Calculated properties

isolated slab with 12 metal-atom layers built from bulk P21/c ZrO2 in the (100) orientation, without adsorbed species | one-shot HSE06 on r²SCAN+rVV10 orbitals and geometries (remark: not checked against measurements; the k-mesh can miss a band edge) | mean IE of the two faces 8.25 eV | electron affinity averaged over both surfaces 3.17 eV | calculated electronic band gap (counting any surface states) 5.08 eV